Computed values

The (110) surface of TlAg4Se3 (space group P4/mmm) was studied in r2SCAN meta-GGA, where its surface energy equals 0.29 J/m2.
cubic SrSnO₃ was studied in r2SCAN+rVV10, where its formation energy equals -2.53 eV/atom.
Within r2SCAN+rVV10, Hf₂Cr₂C₃(001) surface (space group C2/m, monoclinic) is found to have a surface energy of 2.20 J/m2.
Within HSE06 hybrid DFT, κ-Na₂Si₂O₅ is found to have a calculated least direct gap of 6.39 eV.